Computed values

Q: What does DFT (r2SCAN) give for Ni5Pt2Zn2 (P-1, #2)?
A: The mean Bader basin volume V_Bader of Ni is 10.9 Å3, the mean Bader basin volume V_Bader of Pt is 17.2 Å3 and the mean Bader basin volume V_Bader of Zn is 10.7 Å3.

Q: What does r²SCAN+rVV10 give for LaZnInSe3 (Pnma)?
A: The mean Bader basin volume V_Bader of La is 22.1 Å3, the mean Bader basin volume V_Bader of Zn is 13.9 Å3, the mean Bader basin volume V_Bader of In is 27.5 Å3 and the mean Bader basin volume V_Bader of Se is 31.7 Å3.

Q: What does DFT (r2SCAN) give for V8CN2 (C2/m, #12)?
A: The mean Bader basin volume V_Bader of V is 11.6 Å3, the mean Bader basin volume V_Bader of C is 10.6 Å3 and the mean Bader basin volume V_Bader of N is 9.9 Å3.

Task: estimate the DFT (r2SCAN) result for LaAgO2 (P63/mmc).
Answer: mean Bader basin volume V_Bader of Ag 27.8 Å3, mean Bader basin volume V_Bader of La 19.5 Å3 and mean Bader basin volume V_Bader of O 15.2 Å3

Q: What does r²SCAN+rVV10 give for CeSbTe (Pnma)?
A: The mean Bader basin volume V_Bader of Ce is 21.5 Å3, the mean Bader basin volume V_Bader of Sb is 30.8 Å3 and the mean Bader basin volume V_Bader of Te is 37.6 Å3.

Task: estimate the DFT (r2SCAN) result for LaCo4Ge2 (P42/mnm, #136).
Answer: mean Bader basin volume V_Bader of La 20.1 Å3, mean Bader basin volume V_Bader of Co 13.0 Å3 and mean Bader basin volume V_Bader of Ge 17.6 Å3

Task: estimate the DFT (r2SCAN) result for Cr2SiB2 (Cmmm, #65).
Answer: mean Bader basin volume V_Bader of Cr 8.7 Å3, mean Bader basin volume V_Bader of Si 10.7 Å3 and mean Bader basin volume V_Bader of B 7.8 Å3

Task: estimate the DFT (r2SCAN) result for Gd3Ni6Al2 (Im-3m).
Answer: mean Bader basin volume V_Bader of Gd 19.1 Å3, mean Bader basin volume V_Bader of Ni 16.3 Å3 and mean Bader basin volume V_Bader of Al 10.9 Å3

Task: estimate the DFT (r2SCAN) result for AgInGa6 (Pmm2).
Answer: mean Bader basin volume V_Bader of Ag 20.1 Å3, mean Bader basin volume V_Bader of In 21.9 Å3 and mean Bader basin volume V_Bader of Ga 18.4 Å3

Task: estimate the DFT (r2SCAN) result for CoNi2Cu (P4/mmm, #123).
Answer: mean Bader basin volume V_Bader of Co 10.3 Å3, mean Bader basin volume V_Bader of Ni 10.9 Å3 and mean Bader basin volume V_Bader of Cu 10.9 Å3

Task: estimate the DFT (r2SCAN) result for CaNbVO6 (P-31c, #163).
Answer: mean Bader basin volume V_Bader of Ca 12.3 Å3, mean Bader basin volume V_Bader of Nb 8.9 Å3, mean Bader basin volume V_Bader of V 6.1 Å3 and mean Bader basin volume V_Bader of O 14.2 Å3

Task: estimate the r²SCAN+U result for Sr2NiTeO6 (P21/c, #14).
Answer: mean Bader basin volume V_Bader of Sr 15.6 Å3, mean Bader basin volume V_Bader of Ni 8.7 Å3, mean Bader basin volume V_Bader of Te 8.2 Å3 and mean Bader basin volume V_Bader of O 12.7 Å3